Calculated properties

δ-niobium(III) nitride by r²SCAN → formation energy -1.11 eV/atom; vs measured: NbN (hexagonal): formation enthalpy -56.8 kcal/mol